Computed values

GaCl3 adsorbed on bare Mo(110), coverage 0.89 per nm², reacted: split into Ga (on Mo) and 3 × Cl (on Mo), 3 Ga-Cl bonds opened by r2SCAN+rVV10 => shortest bond from adsorbate Ga to surface Mo 2.50 Å, shortest bond from adsorbate Cl to surface Mo 2.48 Å